First-principles data

* HfZrS2Se2 (Cm): rVV10 ΔEf -1.50 eV atom⁻¹
* Mg2TaN3 (C2/m): PET-MAD-S 1.6 (machine-learned potential) ΔEf -1.37 eV atom⁻¹
* HfZrGe2 (Pmc21, orthorhombic): r²SCAN+D3(BJ) ΔEf -0.83 eV atom⁻¹
* Ni4InSn6 (I-42m, tetragonal): SCAN+rVV10 (remark: doubtful: it includes the strain energy of another functional's geometry) ΔEf -0.08 eV atom⁻¹
* LaPtGe3 (I4mm): r²SCAN+SOC ΔEf -0.79 eV atom⁻¹
* SnPb5S3Te2Se (Cm, monoclinic): DFT (PBEsol) ΔEf -0.44 eV atom⁻¹
* CoNi2Al4 (C2/m, monoclinic): DFT (PBEsol) ΔEf -0.51 eV atom⁻¹
* MgYAgAu (I4/mmm, tetragonal): MACE-MPA-0 (machine-learned potential) ΔEf -0.52 eV atom⁻¹
* Ti3Ni4Bi4 (I-42m, tetragonal): DFT (PBEsol) ΔEf -0.30 eV atom⁻¹
* Ge2N2O (Cmc21, orthorhombic): SevenNet-0 (machine-learned potential) ΔEf -0.59 eV atom⁻¹
* TaWS3Se (Cm): HSE06+D3(BJ) ΔEf -1.04 eV atom⁻¹
* Pd5Te2 (C2/m, monoclinic): SG4 (remark: doubtful: it includes the strain energy of another functional's geometry) ΔEf -0.33 eV atom⁻¹
* Hf2TaMoNb2 (Imma, orthorhombic): PET-OMat-S (machine-learned potential) ΔEf 0.04 eV atom⁻¹
* YNi3AlTl (Imma, orthorhombic): TM (remark: doubtful: it includes the strain energy of another functional's geometry) ΔEf -0.28 eV atom⁻¹
* Sr2PtAuAl12 (I4/mmm, tetragonal): DFT (PBEsol) ΔEf -0.40 eV atom⁻¹
* Ga5N3As2 (C2, monoclinic): DFT-LDA (remark: doubtful: it includes the strain energy of another functional's geometry) ΔEf -0.41 eV atom⁻¹
* CoSbP (P21/c, monoclinic): HSE06 hybrid DFT ΔEf -0.29 eV atom⁻¹
* MoW3Rh8 (Cm, monoclinic): HSE06 hybrid DFT (remark: doubtful: it includes the strain energy of another functional's geometry) ΔEf -0.31 eV atom⁻¹
* Ni5Cu7 (P3m1, trigonal): MS-PBEl (remark: doubtful: it includes the strain energy of another functional's geometry) ΔEf 0.03 eV atom⁻¹
* Nb3V4Sn2 (P-3m1): r2SCAN meta-GGA ΔEf -0.08 eV atom⁻¹
* Ta5Ti2C7 (R-3m, rhombohedral): BEEF-vdW (remark: doubtful: it includes the strain energy of another functional's geometry) ΔEf -0.72 eV atom⁻¹
* RhPtGe2 (Pmn21, orthorhombic): optPBE-vdW (remark: doubtful: it includes the strain energy of another functional's geometry) ΔEf -0.48 eV atom⁻¹
* Co2AgSn4 (R-3m, rhombohedral): HSE06 hybrid DFT (remark: doubtful: it includes the strain energy of another functional's geometry) ΔEf 0.15 eV atom⁻¹
* WIr5Al4 (P4/mmm, tetragonal): optB88-vdW (remark: doubtful: it includes the strain energy of another functional's geometry) ΔEf -0.76 eV atom⁻¹
* Ti8Ni2CuAg (I4/mmm, tetragonal): MACE-MPA-0 (machine-learned potential) ΔEf -0.19 eV atom⁻¹
* Na2InGaSe4 (I-4, tetragonal): HSE06 hybrid DFT ΔEf -0.97 eV atom⁻¹
* Mg5STe4 (I-4m2, tetragonal): HSE06 hybrid DFT ΔEf -1.12 eV atom⁻¹
* SrAl2O4 (Ama2): optB86b-vdW (remark: doubtful: it includes the strain energy of another functional's geometry) ΔEf -3.27 eV atom⁻¹ [expt.: SrAl2O4 (P21): formation enthalpy = -554.98 kcal/mol (298 K)]
* Cd3SbBr3 (Pm-3m, cubic): DFT (PBEsol) ΔEf -0.55 eV atom⁻¹
* Hf2WSi2 (P4/mbm, tetragonal): r2SCAN meta-GGA ΔEf -0.74 eV atom⁻¹
* TaRuRhGa (I-4m2): TM (remark: doubtful: it includes the strain energy of another functional's geometry) ΔEf -0.60 eV atom⁻¹
* Mg2AgGaSe4 (I-42m, tetragonal): DFT (PBEsol) ΔEf -0.81 eV atom⁻¹